Task: estimate the LAK result for Ti2SeO (space group P-62m) (remark: doubtful: it includes the strain energy of another functional's geometry).
Answer: energy relative to the composition-weighted average of TiO and TiSe in their P-6m2 forms 456.8 meV per atom

Task: estimate the r2SCAN+D3(BJ) result for Sn2Pt2S4TeSe3 (space group Cm).
Answer: directionally averaged hole effective mass (harmonic mean) 0.748 m_0, max. Γ phonon freq. (computed cell) 313.4 1/cm and energy relative to the composition-weighted average of SnPtS2Te2 and SnPtS2Se2 in their P2/m forms 2.832 meV per atom